DFT results

Compound & System & Functional & Remark & QTAIM charge of the attacked Al center [e] & Bader charge on the leaving O atom [e] \\
\hline
Al2O3 in non-crystalline form & reaction Al-O + H2 → Al-H + H-O of one molecule with one Al-O bond, at one 1.83 Å bond picked for a low transition state and for a low product, with the attacked Al bonded to 5 O, and the leaving O to 3 Al at angles of 118° and 148° to the bond, before the molecule comes & r2SCAN+rVV10 & a learned potential made the glass & 2.51 & -1.66 \\